DFT results

Q: What does PET-OMAD-S (machine-learned potential) give for GeSi3O8 (space group Cmmm) (+1.6% biaxial strain in the (001) plane)?
A: The E(ε) − E(0) is 5.705 meV per atom and the direction-averaged in-plane stress σ_ip (positive for tension) is 6.748 GPa.

Task: estimate the EAM (force field) result for FePtPdNi (space group Pmmm) (-3% biaxial strain in the (010) plane).
Answer: E(ε) − E(0) 14.67 meV per atom and direction-averaged in-plane stress σ_ip (positive for tension) -6.425 GPa

Task: estimate the SevenNet-l3i5 (machine-learned potential) result for Hf3SnS8 (space group I-42m).
Answer: E_form -1.07 eV per atom

Task: estimate the PBEsol result for MgZnO2 (space group P3m1) (biaxial ε_∥ = -2%, (0001) plane).
Answer: CBM effective mass 0.27 m_0